IrO2 (P42/mnm), He trapped at a vacancy of O, He next to 5 O and 2 Ir by r2SCAN => smallest ħω of the three localized He modes in a rigid host lattice 42 meV, energy quantum of the second-highest of the three localised helium vibrations with the host held fixed 69 meV, highest He vibrational frequency ħω in the rigid-lattice approximation 101 meV